Simulation summary

| formula | symmetry | theory | result | measured |
|---|---|---|---|---|
| cubic RbKZnS | F$\bar{4}$3m | PBEsol | D$_{calc}$ 3.152 g/cm3; average nearest-neighbour interatomic distance 3.361 Å; a-axis lattice constant 7.763 Å; average S-site bond length (8 nearest neighbors) 3.361 Å | - |
| ZrTiPd2Si2 | R3m | HSE06 | D$_{calc}$ 6.460 g/cm3; average nearest-neighbour interatomic distance 2.522 Å; a-axis lattice constant 4.197 Å; cell parameter along the c axis 20.63 Å; average Pd-site bond length (8 nearest neighbors) 2.573 Å | - |
| trigonal Zr$_2$Sn$_2$S$_5$Se$_3$ | P3m1 | HSE06+D3 | D$_{calc}$ 4.636 g/cm3; average nearest-neighbour interatomic distance 2.592 Å; a-axis lattice constant 3.704 Å; cell parameter along the c axis 24.63 Å; average Zr-site bond length (6 nearest neighbors) 2.617 Å | - |
| GaSCl | R3m | HSE06+D3 | D$_{calc}$ 3.176 g/cm3; average nearest-neighbour interatomic distance 2.186 Å; a-axis lattice constant 3.644 Å; cell parameter along the c axis 18.71 Å; average Ga-site bond length (4 nearest neighbors) 2.270 Å | - |
| trigonal Sn$_3$Ge$_2$C$_7$ | P3m1 | r²SCAN | D$_{calc}$ 6.089 g/cm3; average nearest-neighbour interatomic distance 1.865 Å; a-axis lattice constant 3.343 Å; cell parameter along the c axis 16.50 Å; average C-site bond length (4 nearest neighbors) 1.990 Å | - |
| orthorhombic Co$_2$Fe$_3$Sn$_3$ | Pmmm | PBEsol | D$_{calc}$ 9.592 g/cm3; average nearest-neighbour interatomic distance 2.553 Å; a-axis lattice constant 3.124 Å; cell parameter along the b axis 4.161 Å; cell parameter along the c axis 8.543 Å; average Co-site bond length (12 nearest neighbors) 2.745 Å | - |
| trigonal InAl$_2$N$_2$Sb | P3m1 | r²SCAN | D$_{calc}$ 4.880 g/cm3; average nearest-neighbour interatomic distance 2.076 Å; a-axis lattice constant 3.240 Å; cell parameter along the c axis 11.93 Å; average Sb-site bond length (4 nearest neighbors) 3.111 Å | - |
| Ag4SeS | R-3m | PBEsol | D$_{calc}$ 7.898 g/cm3; average nearest-neighbour interatomic distance 2.623 Å; a-axis lattice constant 4.293 Å; cell parameter along the c axis 42.87 Å; average Ag-site bond length (first coordination sphere) 2.758 Å | Ag4SeS (aguilarite, P21/c): density = 7.6 g/cm³ |
| orthorhombic SiC (silicon carbide) | Pnnm | r²SCAN | D$_{calc}$ 3.075 g/cm3; average nearest-neighbour interatomic distance 1.753 Å; a-axis lattice constant 4.432 Å; cell parameter along the b axis 6.329 Å; cell parameter along the c axis 3.088 Å; average C-site bond length (4 nearest neighbors) 1.831 Å | SiC (phase not stated): density = 3.22 g/cm³ (whisker) |
| tetragonal WCrSe$_6$ | P4/nmm | PBEsol | D$_{calc}$ 4.781 g/cm3; average nearest-neighbour interatomic distance 2.293 Å; a-axis lattice constant 6.469 Å; cell parameter along the c axis 11.78 Å; average Se-site bond length (first coordination sphere) 2.350 Å | - |
| tetragonal Sc$_2$Rh$_4$Pd$_2$B | I4/mmm | r²SCAN | D$_{calc}$ 9.350 g/cm3; average nearest-neighbour interatomic distance 2.234 Å; a-axis lattice constant 5.678 Å; cell parameter along the c axis 7.991 Å; average Pd-site bond length (first coordination sphere) 2.084 Å | - |
| monoclinic Zr$_3$TaC$_2$ | Pm | r²SCAN | D$_{calc}$ 8.126 g/cm3; average nearest-neighbour interatomic distance 2.236 Å | - |
| tetragonal InMo | P4/nmm | r²SCAN | D$_{calc}$ 9.294 g/cm3; average nearest-neighbour interatomic distance 2.788 Å; a-axis lattice constant 3.290 Å; cell parameter along the c axis 6.957 Å; average In-site bond length (8 nearest neighbors) 3.024 Å | - |
| hexagonal Sr$_4$PdCuZn$_2$ | P$\bar{6}$ | r²SCAN | D$_{calc}$ 4.081 g/cm3; average nearest-neighbour interatomic distance 2.879 Å; a-axis lattice constant 7.574 Å; cell parameter along the c axis 16.00 Å | - |
| tetragonal WRu$_4$ | I4/m | r²SCAN | D$_{calc}$ 13.93 g/cm3; average nearest-neighbour interatomic distance 2.654 Å; a-axis lattice constant 6.062 Å; cell parameter along the c axis 3.817 Å; average Ru-site bond length (12 nearest neighbors) 2.704 Å | - |
| Cr3Pd4 | I4/mmm | r²SCAN | D$_{calc}$ 10.31 g/cm3; average nearest-neighbour interatomic distance 2.604 Å; a-axis lattice constant 2.639 Å; cell parameter along the c axis 26.90 Å; average Pd-site bond length (12 nearest neighbors) 2.706 Å | - |